DFT results

Formula	Symmetry	Case	Method	Remark	Result
rhombohedral Sb	R-3m, #166	(11-20)-oriented surface, 6.5 Å film	GGA-PBEsol	-	mean distance to the nearest neighbour 2.791 Å; distance between the film's outermost nuclei 4.080 Å; shortest distance between two atoms 2.694 Å
SnGeO4	Pmmm, #47	-	DFT-LDA	doubtful: it includes the strain energy of another functional's geometry	energy of formation -1.9 eV/atom